Calculated properties

| Compound | Space group | Case | Method | Remark | Result |
|---|---|---|---|---|---|
| hexagonal SrNi2Zn3 | P6/mmm | Pd(Ni), sublattice concentration 1/12 | DFT-PBEsol | - | average DOS within approximately ±0.4 eV of the Fermi level 0.501 states/eV per atom |
| Sr2RuRhSi2 | P-4m2 | neutral Rh-on-Si antisite, 24-atom cell | DFT-PBEsol | - | mean outward NN displacement Δr around the defect -0.029 Å; largest host-atom relaxation distance 0.090 Å |
| tetragonal LaRu2Zn2C | P4/mmm | Si(C), sublattice concentration 1/4 | DFT-r2SCAN | - | unit-cell edge length a 4.207 Å; cell parameter along the c axis 5.634 Å; mean distance between the dopant and its 4 nearest neighbours 2.290 Å; per-atom volume change ΔV/V0 4.908 % |
| SrAg8Ga4 | C2/m | neutral Ag vacancy (14-fold site), 26-atom cell | HSE12s | - | average DOS within approximately ±0.4 eV of the Fermi level 0.272 states/eV per atom |
| Hf2RuRh | P4/mmm | (110) surface, 6.8 Å film | vdW-DF3-opt2 | - | average DOS within approximately ±0.2 eV of the Fermi level 0.589 states/eV per atom |
| orthorhombic In3PAs2(100) surface | Imm2 | 8.5 Å thick film | DFT-HSE06 | - | ionization energy 5.40 eV |
| monoclinic V2O5 | P21/c | - | N12 | doubtful | hole effective mass (harmonic mean over directions) 2.475 m₀ |
| orthorhombic WMo2Si6(010) surface | Fmmm | 7.8 Å thick film | DFT-PBEsol | - | average DOS within approximately ±0.2 eV of the Fermi level 0.595 states/eV per atom |
| rhombohedral GaAl3BAs5(11-20) surface | R3m | 7.8 Å thick film | DFT (LDA) | - | ionization energy 5.38 eV |
| stannite Cu2ZnGeSe4 | I-42m | vanadium-for-Cu substitution, sublattice concentration 1/8 | DFT-PBEsol | doubtful | substitution energy 0.81 eV |
| Pd8AuIn2 | C2/m | (001) surface, 6.0 Å film | DFT-HSE06 | doubtful: it includes the strain energy of another functional's geometry | surface energy σ 1.39 J/m^2 |
| tetragonal Ag2ZnSiTe4 | I-4 | Sb(Si), 20% Sb-doped | r²SCAN+rVV10 | - | total magnetization of the cell 0.991 μB; highest spin magnetic moment among all atomic sites 0.113 μB |